First-principles data

amorphous HfO2 with 6.7 OH per nm², reaction [C4H10O3Si]H* + HfCl4 → [C4H10O3Si]HfCl3* + HCl at a full inhibitor layer of butyltrihydroxysilane (bound by Si(nBu)(OH)3 + OH* → SiC4H11O3* + H2O; 4.2 per nm²), less one molecule per cell,, 1.19 nm² cell, gas at 10 Pa by transition-state theory on HSE06-D3(BJ)//r2SCAN+rVV10 (remark: not checked against measurements; an unconfirmed saddle; one patch of a glass that a learned potential made; the reference layer relaxed to a lower form; with estimated vibrations) => log10 of the rate constant from the adsorbed state in s⁻¹ at 250 °C 0.4
amorphous SiO2 surface with an OH density of 4.1 nm⁻², reaction [C2H3O2]* + RuCpEt(CO)2 → [C2H3O2]Ru(C5H5)Et(CO)* + CO (RuCpEt(CO)2 = dicarbonyl(cyclopentadienyl)(ethyl)ruthenium) at a full inhibitor layer of acetic acid (bound by AcOH + OH* → C2H3O2* + H2O; 3.4 per nm²), surface cell area 1.45 nm², p = 10 Pa by transition-state theory on HSE06-D3(BJ)//r2SCAN+rVV10 (remark: not checked against measurements; an unconfirmed saddle; one patch of a glass that a learned potential made; the slab has a lower form; with estimated vibrations) => log10 of the rate constant from the adsorbed state in s⁻¹ at 250 °C -11.9